First-principles data

A C–vacancy defect pair (C_O–v_O) in monoclinic HfO2 in P2_1/c, No. 14 (at O sites with 4 Hf neighbors (average 2.20 Å) and 3 Hf neighbors (average 2.08 Å), spin moment 0 μB in the 0 charge state and 1 μB in the -1 charge state) was studied in HISS (remark: this method missed its lab check), where its trap level E_t − E_v (-1/0) equals 5.19 eV and its trap depth E_c − E_t (-1/0) equals 1.39 eV.